Crystal, Symmetry, Method, Remark, Result
GaMn, Pm3̄m, DFT-PBE, not the ground state, magnetization M 0.00 μB per atom
Ge₂Sn, P3m1, DFT (LDA), -, calculated bandgap energy 0.00 eV